| Formula | Space group | System | Functional | εs | experimental value |
|---|---|---|---|---|---|
| rock-salt AgCl | Fm-3m | -3% biaxial strain in the (110) plane | DFT (PBEsol) | 13.0 | unstrained AgCl (Fm-3m): static permittivity = 12.3 (at 2 MHz) |
| cubic BaCl₂ | - | +1% strain applied along the [001] axis | DFT-LDA | 6.9 | unstrained BaCl2 (Pnma): static permittivity = 11.4 (298 K, at 60 MHz) |
| rhombohedral AlGaN₂ | R-3m | - | DFT (PBEsol) | 30.1 | - |
| alpha-cristobalite SiO2 | P41212 | -0.5% uniaxial strain along [001] | DFT (PBE) | 4.0 | unstrained SiO2 (cristobalite, P41212): static permittivity = 3.81 (ceramic, microwave frequency) |